crystal	case	method	remark	result
Al diffusion along the coincidence interface of Mo(110) with Ti-terminated TiN(111)	matched at 14:13 surface cells, rotated by 0.8°, TiN strained by 0.2% and -2.7%	GGA-PBEsol	the same calculation in r2SCAN missed its lab check; an idealized interface	relative energy of substitutional Al, referenced to the most stable Al state there 0.00 eV; energy of the Al_Mo–v_Mo pair above the most favourable Al configuration there 2.61 eV; energy of interstitial or interstitialcy Al above the most favourable Al configuration there 4.19 eV
Al diffusion along the symmetrical [1-10] tilt boundary (Σ = 3, (111) boundary plane) in face-centred cubic Ir	-	r²SCAN	this method missed its lab check	relative energy of substitutional Al, referenced to the most stable Al state there 0.00 eV; energy of the Al_Ir–v_Ir pair above the most favourable Al configuration there 1.20 eV
Al diffusion along the Σ5 (001) twist grain boundary in fcc Cu	-	r²SCAN	this method missed its lab check	relative energy of substitutional Al, referenced to the most stable Al state there 0.00 eV; energy of the Al_Cu–v_Cu pair above the most favourable Al configuration there 0.54 eV